amorphous InGaZnO₄ surface carrying 6.9 × 10¹⁴ OH/cm², band of the Si-O stretch of O bonded to Ga and Si (one mode per cell) at the reacting site before the step O-Si(SiCl3)Cl2* + H2O → O-Si(SiCl3)Cl(OH)* + HCl (earlier: Si2Cl6 binds at O-H and loses Cl as HCl; SiCl3 = trichlorosilyl), simulation cell of 1.2 nm² by rev-vdW-DF2 (remark: such values missed their lab check in r2SCAN+rVV10; one small patch, and a learned potential made the glass) -> harmonic vibrational wavenumber ν̃ 1001 cm^-1
bare Mo(110), band of the Mo-F stretch of F bonded to Mo and W (4 modes per cell) at the reacting site after the step WF6 → WF5* + F*, 1.1 nm² cell by PBEsol (remark: such values missed their lab check in r2SCAN+rVV10; the product may have lower forms) -> intensity-weighted ⟨ν̃_harm⟩ 347 cm^-1
wurtzite GaN, B-Sn pair (B_Ga–Sn_Ga), charge +1, C1 symmetry, local vibrational mode: the 7th highest of 7, in a phonon gap by r²SCAN (remark: its lab check passed, but had no case like this) -> ω_harm 448 cm^-1, harmonic LVM frequency for ¹⁰B instead of ¹¹B at the defect B site 452 cm^-1
zinc-blende GaP (F-43m), Cd on Ga's site next to O on P's site, charge 0, C3v symmetry, local vibrational mode: the only one, in a phonon gap by HSE06 at r2SCAN's lattice (remark: its lab check passed, but had no case like this) -> vibrational wavenumber in the harmonic approximation using a cell with 64 sites and a single k point 301 cm^-1
wurtzite AlN, H-N pair (Hᵢ–Nᵢ), charge +1, C1 symmetry, local vibrational mode: the 2nd highest of 4, a bend or wag of H across its bond to N by HSE06 at r2SCAN's lattice -> ω_harm 1563 cm^-1
zinc blende GaAs (F4̄3m, no. 216), Be-O pair (Be_Ga–O_As), charge 0, C3v symmetry, local vibrational mode: the 3rd highest of 3, shared by the defect's O and Be by HSE06 at r2SCAN's lattice -> vibrational wavenumber in the harmonic approximation using a cell with 64 sites and a single k point 318 cm^-1
α-cristobalite SiO2(101) with 4.9 single silanols per nm², band of the O-H stretch of weakly hydrogen-bonded OH bonded to Si (the lower in wavenumber of 2 such; one mode per cell) at the reacting site after the step O-MoOCl3* + H2O → O-MoOCl2(OH)* + HCl (earlier: MoOCl4 binds at O-H and loses Cl as HCl), 1.6 nm² cell by r2SCAN+rVV10 (remark: such values missed their lab check in r2SCAN+rVV10; the product may have lower forms) -> harmonic vibrational wavenumber ν̃ 3665 cm^-1, harmonic wavenumber with deuterium substituted for hydrogen 2670 cm^-1
β-Si₃N₄(101̄0) covered with NH₂ (4.5 nm⁻²) and NH (4.5 nm⁻²), band of the antisymmetric Si-N stretch of NH bonded to two Si (one mode per cell) at the reacting site after the step N-H* + SiMe3(NMe2) → N-SiMe3* + HNMe2, simulation cell of 1.3 nm² by r2SCAN+rVV10 (remark: such values missed their lab check in r2SCAN+rVV10; the product may have lower forms) -> harmonic vibrational wavenumber ν̃ 953 cm^-1, harmonic wavenumber with deuterium substituted for hydrogen 835 cm^-1